PBE0-D3(BJ)//ωB97X-D3(BJ) run on the gas-phase dissociative ionization e⁻ + AlFBr2 → AlFBr⁺ + Br + 2 e⁻ (remark: not checked against measurements) finished: 0 K thermochemical threshold energy = 12.27 eV
rev-vdW-DF2//r2SCAN+rVV10 run on clean Ru(0001), reaction C2H5S* → C2H5* + S* at a full inhibitor layer of ethanethiol (bound by EtSH → C2H5S* + ½ H2; 6.3 per nm²), 1.57 nm² cell (remark: r2SCAN+rVV10 missed its lab check on layers' densities and losses; the products may lie far above their lowest places) finished: reaction energy to the adsorbed products = 0.01 eV